[r2SCAN+rVV10] Ti8N5 [P-4m2]: formation energy from the elements = -1.64 eV per atom
[r2SCAN meta-GGA] Y₇Ag₃ [P6₃mc, #186], (0001) slab: surface energy per unit area = 1.09 J/m^2
[r2SCAN meta-GGA] pyrite-type FeSe₂, (211) slab, spin-unpolarized (remark: may be polar): surface energy per unit area = 1.11 J/m^2
[r2SCAN meta-GGA] La₃PBr₃ [I4₁32, #214], (100) slab (remark: on (100), nearest to Br): Ea(H₂(g) dissociative adsorption, r2SCAN) = 0.387 eV
[r2SCAN meta-GGA] TlCu₂O₂ [Pbcm, #57]: computed Eg (direct) = 0.83 eV
[r2SCAN meta-GGA] ThCu2Ga3 [P6/mmm]: ρ = 9.31 g/cm³, decomposition energy ΔEd (compound minus competing phases) = 60 meV atom⁻¹, cohesive energy (E_coh) = 4.11 eV per atom, DOS at the Fermi level = 0.38 per eV per atom
[HSEsol] Sc₃MoN₄ [I4̄3m, #217]: computed band-gap energy = 1.56 eV
[r2SCAN+U] RbAlW₂O₈ [P3̄m1, #164]: bulk modulus K = 40 GPa
[r2SCAN+rVV10] Bi₃InS₆ [P2₁/m, #11]: computed Eg (direct) = 1.51 eV
[r2SCAN meta-GGA] Na₃CaTbMo₄O₁₆ [P1̄, #2], element: Na (remark: 4f moments left out): binding energy of the most easily removed Na atom = 5.78 eV, deinsertion voltage for the most easily removed sodium atom = 5.78 V, partial atomic volume of the most easily extracted sodium atom = -0.3 Å3, M_tot(cell with one Na atom removed) − M_tot(pristine cell) = 1 μB
[r2SCAN meta-GGA] Zr₂Co₂Zn [P4/mbm, #127], (310) slab: work function φ = 3.91 eV
[r2SCAN meta-GGA] ErNb₂Fe₉ [R3̄m, #166]: ρ = 8.52 g/cm³, decomposition energy ΔEd (compound minus competing phases) = 5 meV atom⁻¹, DOS at the Fermi level = 0.58 per eV per atom
[r2SCAN+rVV10] Tl₂ErCl₅ [Pnma, #62]: depth of the hole polaron level = 1.11 eV, EST(h⁺) = 0.18 eV, energy barrier for small-polaron hopping of holes = 0.179 eV
[r2SCAN, from the Fermi surface] L12 FeNi₃: direction-averaged plasma frequency = 6.86 eV
[r2SCAN meta-GGA] SrP₂ [P2₁/c, #14]: atomic volume = 24.4 Å^3/atom
[r2SCANh] Mg8Hg3CdS12 [P1]: computed Eg (direct) = 2.92 eV, computed band gap in the presence of spin-orbit coupling = 2.91 eV, ρ = 3.80 g/cm³, decomposition energy ΔEd (compound minus competing phases) = 29 meV atom⁻¹